Calculated properties

- GaN, K_Ga defect, charge +1, spin 3/2, about Cs symmetry, nucleus: Ga with 4 N at 1.95 Å, 2.79 Å from the atom with the most spin: PBEsol on HSE06 geometries (remark: a state with opposed spins is lower; the ground state is unsure; the isotropic part lacks core polarization) isotropic ⁶⁹Ga hyperfine coupling a -2.23 MHz, axial ⁶⁹Ga hyperfine coupling b (A∥ = a + 2b) 0.13 MHz